Computed values

α-SnSe in Pnma
functional: HSE06
formation energy: -0.43 eV/atom
experiment: formation enthalpy = -88.6 kJ/mol

CuAlSi₂As₄ in Pc, no. 7
functional: r2SCAN
shear modulus μ: 49 GPa
Young's modulus (Y): 123 GPa

NiGe3P4 in I-42m
functional: r2SCAN with spin-orbit coupling
r²SCAN bandgap Eg with SOC: 0.03 eV

Cs(OF₂)(PF₆) in P2₁/c, no. 14, element: O
functional: BSE on r2SCAN
E_CBM − E_peak for the first O K-edge XANES peak (BSE): 9.1 eV
X-ray linear dichroism (XLD) at the oxygen K edge: 23.00 Mb